bare (010) β-Ga2O3, surface O atom (bonded to N of the adsorbate; 2.0 Å above the adsorbate-free surface's top heavy atom) beside reacted NF3 (split into NO (with O from the slab, with no bond to the surface) and 3 × F (on Ga)), surface coverage 0.73 nm⁻² / r2SCAN on r2SCAN+rVV10 geometries (remark: the surface is metastable, as it has a lower form; other products may be lower; less sure, as electrons probably drifted into a level that the hole pulls down) / Bader charge on O in the core-hole state, including the charge of the hole: -0.43 e
wurtzite-structure AlN containing 16.7 at.% magnesium and 16.7 at.% titanium relative to total cations, (0001) film, biaxial strain ε = -1%, one Al32Mg8Ti8N48 quasirandom cell, lowest-lying unconstrained +P to −P path found, 48 f.u. / DFT (LDA) (remark: not checked against measurements) / energy barrier for polarization reversal: 72.9 meV per formula unit